compound, theory, remark, ΔE‡ from the separately adsorbed reactants [eV]
CH3N(CH2)CH3* + O* → CH3N(CH2)CH2* + OH* step on the (110) surface of Mo, RPBE//rev-vdW-DF2, -, 1.45
the reaction cyclo[CH(O)CH2CH2CHCHCH]* + O* → cyclo[CH(O)CH2CHCHCHCH]* + OH* on Ru(10-15), optB88-vdW//rev-vdW-DF2, the same calculation in rev-vdW-DF2 missed its lab check, 1.47